DFT results

| Compound | Case | Method | Remark | Lattice constant c [Å] |
|---|---|---|---|---|
| H4NF-I | oxygen atom occupying a nitrogen lattice site (O_N), 12.5% O substitution | r2SCAN meta-GGA | doubtful | 7.143 |